First-principles data

r²SCAN run on monoclinic AgPdCa3 (P21/c) finished: Ca-3d N(EF) per eV per Ca atom = 0.45, Pd-4d N(EF) per eV per Pd atom = 0.080, Ag-4d N(EF) per eV per Ag atom = 0.023
r²SCAN with spin–orbit coupling run on monoclinic Sc2LaNa3Se6 (C2/m) finished: depth of the split-off band below the valence-band maximum = 0.39 eV, magnitude of the valence-band spin splitting = 0.00 meV, valence-band spin-splitting strength αv = 0.00 eV Å, spin-splitting energy ΔE (CB) = 0.00 meV, conduction-band spin-splitting constant α = 0.00 eV Å
r²SCAN run on SrCu2GaSi (Imm2) finished: first-neighbor distance r(Cu–Si) = 2.41 Å, first-neighbor distance r(Cu–Ga) = 2.48 Å, first-neighbor distance r(Sr–Cu) = 3.18 Å
r²SCAN run on orthorhombic Al10Co2Sc (Cmcm) finished: Sc 3d orbital occupancy per atom = 2.0, centre of gravity of the occupied Sc 3d states with respect to the Fermi energy = -2.22 eV, Co 3d orbital occupancy per atom = 8.1, centre of gravity of the occupied Co 3d states with respect to the Fermi energy = -2.27 eV, Al 3p orbital occupancy per atom = 2.2, centre of gravity of the occupied Al 3p states with respect to the Fermi energy = -4.53 eV
r²SCAN run on monoclinic Au4Ag7Sb (C2/m) finished: principal EFG component Vzz at the Sb site = -8.04 ×10²¹ V/m², EFG asymmetry (Sb) = 0.67, size of the Sb NMR quadrupolar coupling CQ = 106 MHz, maximum antimony nuclear quadrupole resonance (NQR) frequency = 29.5 MHz
r²SCAN run on monoclinic K4Mo5O15(SeO3)2·2H2O (C2) finished: Se 4p orbital occupancy per atom = 2.1, Se 4p-band center vs. VBM (occupied states) = -4.75 eV, O 2p orbital occupancy per atom = 4.8, O 2p-band center vs. VBM (occupied states) = -2.50 eV
r²SCAN run on monoclinic In2ZnCu2S5 (Cm) finished: principal EFG component Vzz at the Zn site = 2.61 ×10²¹ V/m², EFG asymmetry (Zn) = 0.95, size of the Zn NMR quadrupolar coupling CQ = 7.69 MHz, maximum zinc nuclear quadrupole resonance (NQR) frequency = 2.05 MHz
r²SCAN run on Au5Sb (C2/m) finished: Bader partial charge averaged over Au sites = -0.13 e, Bader partial charge averaged over Sb sites = 0.64 e